Simulation summary

When Ti2In2C (R-3m) is calculated with r2SCAN meta-GGA, the permittivity at 633 nm (ε1) is 3.0 and the permittivity at 633 nm (ε2) is 24.

When SrMg22Ga6 (Fm-3m, no. 225) is calculated with r2SCAN meta-GGA, the permittivity at 633 nm (ε1) is -18 and the permittivity at 633 nm (ε2) is 27.